Calculated properties

- cubic ZnS, temperature: 300, bands: hse06, carriers: holes, doping: 19: AMSET (r²SCAN's bands fitted to HSE06's, with spin-orbit coupling) fraction of hole scattering due to polar phonons in the pure crystal at 300 K 82 %, 1/τ_POP (holes, pure crystal, 300 K) 64.9 per ps, Seebeck coefficient calculated with AMSET at 300 K and a hole concentration of 10¹⁹ cm⁻³ 358 μV K⁻¹
- BaPtPH in P213, temperature: 300, carriers: holes, doping: 19: r2SCAN fraction of hole scattering due to polar phonons in the pure crystal at 300 K 93 %, 1/τ_POP (holes, pure crystal, 300 K) 54.7 per ps, hole deformation potential Ξ_h 0.3 eV, ε_∞ (AMSET input) 15.2, AMSET input static dielectric constant ε_0 23.2, ħω_po 17 meV
- KTaWN4 in I-4, tetragonal, temperature: 300, bands: hse06, carriers: holes, doping: 19: AMSET (r²SCAN's bands fitted to HSE06's, with spin-orbit coupling) fraction of hole scattering due to polar phonons in the pure crystal at 300 K 68 %, 1/τ_POP (holes, pure crystal, 300 K) 47.0 per ps, Seebeck coefficient calculated with AMSET at 300 K and a hole concentration of 10¹⁹ cm⁻³ 338 μV K⁻¹
- CuBSeS in Cc, monoclinic, temperature: 300, bands: hse06, carriers: holes, doping: 19: AMSET (r²SCAN's bands fitted to HSE06's, with spin-orbit coupling) fraction of hole scattering due to polar phonons in the pure crystal at 300 K 84 %, 1/τ_POP (holes, pure crystal, 300 K) 6.3 per ps, Seebeck coefficient calculated with AMSET at 300 K and a hole concentration of 10¹⁹ cm⁻³ 217 μV K⁻¹
- LiBeSi2P in P3m1, temperature: 300, carriers: holes, doping: 19: r2SCAN fraction of hole scattering due to polar phonons in the pure crystal at 300 K 66 %, 1/τ_POP (holes, pure crystal, 300 K) 6.3 per ps, hole deformation potential Ξ_h 3.0 eV, ε_∞ (AMSET input) 11.7, AMSET input static dielectric constant ε_0 13.9, ħω_po 50 meV
- double perovskite Ba2ZnMoO6, temperature: 300, carriers: holes, doping: 19: r2SCAN fraction of hole scattering due to polar phonons in the pure crystal at 300 K 89 %, 1/τ_POP (holes, pure crystal, 300 K) 85.1 per ps, hole deformation potential Ξ_h 2.2 eV, ε_∞ (AMSET input) 4.9, AMSET input static dielectric constant ε_0 38.6, ħω_po 60 meV
- La2AsH3 in P-3m1, temperature: 300, bands: hse06, carriers: holes, doping: 19: AMSET without the carriers' screening of phonons (r²SCAN's bands fitted to HSE06's, with spin-orbit coupling) fraction of hole scattering due to polar phonons in the pure crystal at 300 K 76 %, 1/τ_POP (holes, pure crystal, 300 K) 19.5 per ps, Seebeck coefficient calculated with AMSET at 300 K and a hole concentration of 10¹⁹ cm⁻³ 320 μV K⁻¹
- orthorhombic PbCl2, temperature: 300, carriers: holes, doping: 19: r2SCAN fraction of hole scattering due to polar phonons in the pure crystal at 300 K 98 %, hole deformation potential Ξ_h 1.2 eV, ε_∞ (AMSET input) 4.7
- La3InAl2H18 in P-3, trigonal, temperature: 300, bands: hse06, carriers: holes, doping: 19: AMSET without the carriers' screening of phonons (r²SCAN's bands fitted to HSE06's, with spin-orbit coupling) fraction of hole scattering due to polar phonons in the pure crystal at 300 K 77 %, 1/τ_POP (holes, pure crystal, 300 K) 21.9 per ps, Seebeck coefficient calculated with AMSET at 300 K and a hole concentration of 10¹⁹ cm⁻³ 418 μV K⁻¹
- NaAlS2 in R-3m, rhombohedral, temperature: 300, bands: hse06, carriers: holes, doping: 19: AMSET (r²SCAN's bands fitted to HSE06's, with spin-orbit coupling) fraction of hole scattering due to polar phonons in the pure crystal at 300 K 75 %, 1/τ_POP (holes, pure crystal, 300 K) 111.0 per ps, Seebeck coefficient calculated with AMSET at 300 K and a hole concentration of 10¹⁹ cm⁻³ 464 μV K⁻¹
- β-TeO3, temperature: 300, bands: hse06, carriers: holes, doping: 19: AMSET (r²SCAN's bands fitted to HSE06's, with spin-orbit coupling) fraction of hole scattering due to polar phonons in the pure crystal at 300 K 89 %, 1/τ_POP (holes, pure crystal, 300 K) 83.4 per ps, hole conductivity σ_p from AMSET (10¹⁹ holes/cm³, 300 K) 8 S/cm, Seebeck coefficient calculated with AMSET at 300 K and a hole concentration of 10¹⁹ cm⁻³ 513 μV K⁻¹